Rb2ZnGeSe4 [I-4] was studied in r2SCAN meta-GGA, where its computed band gap equals 2.1 eV.

CsCdSb [P63/mmc] was studied in r2SCAN+rVV10, where its computed Kane energy EP of the lowest direct interband transition equals 10.71 eV and its computed optical absorption edge minus bandgap equals 0.03 eV.